DFT results

Formula	Space group	Method	Calculated least direct gap [eV]
KSnCl3	Pnma	r2SCAN+rVV10	3.54
CuCrVO₇	P1, no. 1	r2SCAN+U	0.92
LiGaGeO₄	P4₁22, no. 91	HSE	4.85
BaPTe₃	P2₁/c, no. 14	HSE	1.92